Compound & Space group & System & expt. & Method & Remark & Formation energy [eV per atom] \\
\hline
Zr$_{2}$TaMoSi$_{4}$ & Pmm2 & - & - & GGA-PBEsol & - & -0.45 \\
Mg$_{3}$CdZn$_{2}$O$_{6}$ & Cm & - & - & GGA-PBEsol & - & -1.99 \\
ordered VSnS$_{3.5}$Se$_{0.5}$ & P3m1 & - & - & PET-OMat-S (machine-learned potential) & doubtful: it includes the strain energy of another functional's geometry & -0.50 \\
HfCrO$_{2}$ & P321 & - & - & GGA-PBEsol & - & -2.03 \\
InNbO4 & P-4m2 & - & - & MS2 & doubtful: it includes the strain energy of another functional's geometry & -2.20 \\
CsKSn2Cl6 & P4/mmm & - & - & GGA-PBEsol & - & -1.43 \\
MgAg & R$\bar{3}$m & - & MgAg (Pm-3m): formation enthalpy -9.2 kcal/mol, or -0.199 eV/atom (298 K) & GGA-PBEsol & - & -0.12 \\
FeRh$_{2}$O$_{4}$ & I4$_{1}$/amd & - & - & PBE+U & - & -1.25 \\
YB12 & Fm-3m & - & - & GGA-PBEsol & - & -0.26 \\
Mg$_{5}$Pb & R32 & - & - & MACE-MPA-0 (machine-learned potential) & - & -0.01 \\
Ga$_{2}$AlBAs$_{4}$ & R3m & - & - & GGA-PBEsol & - & -0.12 \\
orthorhombic NiGe & Pnma & - & - & PET-OMat-S (machine-learned potential) & - & -0.29 \\
Ru$_{3}$CN$_{2}$ & Amm2 & - & - & GGA-PBEsol & - & 0.60 \\
Ir$_{2}$Co$_{3}$AgAl$_{6}$ & P$\bar{3}$m1 & - & - & SCAN & doubtful: it includes the strain energy of another functional's geometry & -0.71 \\
Hf3ZrSe8 & P-42m & - & - & GGA-PBEsol & - & -1.06 \\
Pb$_{3}$Si$_{3}$C$_{2}$ & P3m1 & - & - & PET-OMAD-S (machine-learned potential) & - & 1.53 \\
Fe₂AsBr & P6̄m2 & spins ferromagnetic & - & LDA & doubtful: it includes the strain energy of another functional's geometry & 0.06 \\
ScBa2NbO6 & P4/mmm & - & - & r²SCAN & - & -3.37 \\
FeNi$_{3}$Si$_{2}$ & P$\bar{3}$m1 & - & - & GGA-PBE & - & -0.44 \\
ZrRuNiSi2 & I-4m2 & - & - & GGA-PBE & - & -0.79 \\
CuI$_{2}$ & P4/mmm & - & - & r2SCAN+D4 & doubtful: it includes the strain energy of another functional's geometry & -0.10 \\
NiCo2Ge & Fm-3m & - & - & GGA-PBE & doubtful: it includes the strain energy of another functional's geometry & -0.03 \\
trigonal Ga₅AlBi₆ & P3m1 & - & - & PET-OMAD-S (machine-learned potential) & - & 0.07 \\
MnFeNi$_{6}$ & Fm$\bar{3}$m & - & - & r²SCAN & doubtful: it includes the strain energy of another functional's geometry & -0.18 \\
Sn4CSi3 & Pmm2 & - & - & LDA & - & 0.44 \\
ZnB12C2 & R-3m & - & - & GGA-PBEsol & - & 0.04 \\
TiZr2Al & Fm-3m & - & - & GGA-PBE & not the ground state & -0.16 \\
SnO & F-43m & - & SnO (P4/nmm): formation enthalpy -68.4 kcal/mol (single crystal, 298 K) & rev-vdW-DF2 & - & -0.97 \\
InAlCO & P63mc & - & - & GGA-PBEsol & - & -0.67 \\
Ga$_{2}$AlPSb$_{2}$ & P3m1 & - & - & GGA-PBE & - & -0.19 \\
ordered Zr$_{0.5}$Ti$_{0.5}$Si$_{2}$ & Amm2 & - & - & revPBE & - & -0.58 \\
Cd$_{3}$In$_{2}$O$_{6}$ & R3m & - & - & MACE-MPA-0 (machine-learned potential) & - & -1.38 \\